DFT results

Formula	Space group	System	Functional	Remark	Result
bulk crystalline HfF4	C2/c	etch reaction HfF4(s) + 2 HNMe2(g) → HfF2(NMe2)2(g) + 2 HF(g)	HSE06-D3(BJ)//r2SCAN+rVV10	only r2SCAN+rVV10 has a lab check's verdict	ΔE_rxn per atom removed (overall reaction) 4.52 eV
InGaZnO4 (amorphous, bare surface)	-	C atom (in C4H10Ga; bonded to 2 H, C and Ga; C-C 1.53 Å, C-Ga 1.99 Å) of reacted GaEt3 (split into C4H10Ga (on O) and C2H5 (on Ga)), surface coverage 0.86 nm⁻²	PBEsol ΔSCF on r2SCAN+rVV10 geometries	not checked against measurements; one small patch, and a learned potential made the glass; other products may be lower	core-level C 1s binding-energy shift (relative to C bonded to 2 H, C and Ga in gaseous GaEt3) -0.25 eV
wurtzite GaN	P63mc	Ge on Ga's site next to a vacancy of Ga, charge -1, spin 1/2, about Cs symmetry, nucleus: Ge with 4 N at 1.79 to 1.91 Å, part of the defect, 5.12 Å from the atom with the most spin	HSE	-	⁷³Ge quadrupolar coupling constant 38.9 MHz; asymmetry parameter of the electric-field-gradient (EFG) tensor 0.28; atomic spin population (Voronoi partitioning) 0.000 electrons
a (110) superlattice of perovskite SrTiO3 and LaScO3	-	1 and 1 cation planes in turn, stress-free, space group P21, pseudocubic axes a ≤ b	r2SCAN+rVV10	not checked against measurements	length of lattice vector a 3.970 angstrom; lattice constant b 3.976 angstrom; cell length c 3.975 angstrom; volume per formula unit 62.76 Å^3; mean metal–anion–metal bridging angle between octahedra 157.8 °; largest absolute difference between a cell angle and 90° 0.8 °
hydrogenated a-SiCN containing 39 atom % H (Si36N22C28H54 supercell)	-	reaction Si-H + HBr → Si-Br + H2 of one molecule with one Si-H bond, at one 1.49 Å bond picked as typical, with the attacked Si bonded to 2 H and 2 C, and the leaving H to 1 Si, in the product	r2SCAN+rVV10	the glass is a bond-switching model	distance between the attacked Si and the Br of the molecule 2.27 angstrom
reaction IrCp(CO)2(g) + 10 HCOOH(g) → Ir(s) + 17 CO(g) + 15/2 H2(g) + 5 H2O(g)	-	-	optB88-vdW//rev-vdW-DF2	this method missed its lab check, putting depositions too far uphill	E_elec(products) − E_elec(reactants) 15.56 eV; Gibbs free energy of reaction at 200 °C and 1 bar partial pressure of each gas 0.55 eV; Gibbs free energy of reaction at 300 °C and 1 bar partial pressure of each gas -2.07 eV; Gibbs free energy of reaction at 400 °C and 1 bar partial pressure of each gas -4.69 eV
the reactant complex of the gas-phase reaction MoOCl4 + HOSiH2OSiH2OH → MoO(OSiH2OSiH2OH)Cl3 + HCl	-	singlet; path: proton relay through the neighboring OH; second reactant: a molecular model of a pair of neighbouring silanols; surface modeled: silica	ωB97X-D3(BJ)	-	H-Cl bond distance (bond that forms during the reaction) 2.36 angstrom; Mayer bond order for the hydrogen–chlorine bond established in the course of the reaction 0.07; H-O bond distance (bond that forms during the reaction) 2.64 angstrom; Mayer bond order for the hydrogen–oxygen bond established in the course of the reaction 0.00
bare copper(111)	-	reaction RuO4 → RuO4* (between the inhibitors) at a full inhibitor layer of benzenethiol (bound by PhSH → C6H5S* + ½ H2; 5.4 per nm²), less one molecule per cell,, 1.48 nm² of surface per supercell	rev-vdW-DF2//r2SCAN+rVV10	not checked against measurements; the inhibitors move aside, over an unknown barrier	ΔE, separated reactants → adsorbed products -1.65 eV
CH3CH(CH3)CHC(CH3)CH3(ads) on Ru(10-11)	-	-	optB88-vdW//rev-vdW-DF2	the same calculation in rev-vdW-DF2 missed its lab check	surface binding energy of the adsorbate, E_b (negative if bound) -1.47 eV; E_f (vs. CH4(g), H2(g)) 3.57 eV
molybdenite (MoS2)	P63/mmc	point defect F_S	DD-RSH-CAM	a charge may not be stable; this method missed its lab check	transition level ε(1-/0) measured from the VBM 1.36 eV; transition level ε(1-/0) measured down from the CBM 0.10 eV
diamond cubic Si	Fd-3m	(Au_Si–C_i) defect complex, charge 0, spin 3/2, about Cs symmetry, nucleus: Si with 3 Si at 2.38 to 2.39 Å and 1 Au at 2.53 Å, 5.66 Å from the atom with the most spin	r2SCAN on HSE06 geometries	a state with opposed spins is lower; the ground state is unsure	atomic spin population (Voronoi partitioning) 0.069 electrons
MoCp adsorbed on Mo(110)	-	-	rev-vdW-DF2	this method missed its lab check	formation energy E_f with respect to solid molybdenum and gaseous CH4 and H2 4.66 eV
step Si3H8* + Cl* → SiH3SiH2SiH2* + HCl* on NiSi2(111) with Si termination	-	-	harmonic transition-state theory on optB88-vdW//rev-vdW-DF2	the same calculation in rev-vdW-DF2 missed its lab check on barriers	log10(k_f/s⁻¹) at 200 °C, per site at unit coverages -3.2; log10(k_f/s⁻¹) at 300 °C, per site at unit coverages -0.4; log10(k_f/s⁻¹) at 400 °C, per site at unit coverages 1.5; log10 of the reverse rate coefficient in s⁻¹ per surface site at 300 °C, for unit coverages of the reacting species 5.2
rhodium silicide RhSi	Pnma	point defect V_Si	r2SCAN + transition-state theory with r2SCAN vibrations	this method missed its lab check on diffusion in compounds	lg D of the migrating defect in the [100] direction (a axis), D in cm² s⁻¹, 300 °C -16.1
SiO2 on (1-100)-oriented SiC (4H polytype)	-	interstitial H (charge +1; 0.5 Å into the amorphous SiO2 from the interface; nearest its centre are H at 0.0 Å, O at 1.0 Å and O at 1.5 Å) in a stack	PBEsol on HSE06 geometries	atoms' shifts narrowly missed their lab check; one small model of the interface	O 1s ΔBE due to the defect (initial state, single atom, r = 2.8 Å from the defect centre) 0.82 eV; O 1s ΔBE due to the defect (initial state, single atom, r = 2.9 Å from the defect centre) 0.69 eV; Si 2p ΔBE due to the defect (initial state, single atom, r = 3.0 Å from the defect centre) 0.68 eV; O 1s ΔBE due to the defect (initial state, single atom, r = 3.0 Å from the defect centre) 0.52 eV; C 1s ΔBE due to the defect (initial state, single atom, r = 3.0 Å from the defect centre) 0.57 eV; Si 2p ΔBE due to the defect (initial state, single atom, r = 3.1 Å from the defect centre) 0.62 eV
CHC* dissociation into CH* and C* on the Al-terminated Al3Ti(110) surface	-	-	RPBE//rev-vdW-DF2	not checked against measurements	reaction energy for separately adsorbed reactants and products 0.49 eV